Simulation summary

HgCl2 (space group P-3m1) was studied in B3LYP (remark: doubtful: it includes the strain energy of another functional's geometry), where its energy relative to the Pnma phase equals 79.96 meV atom⁻¹.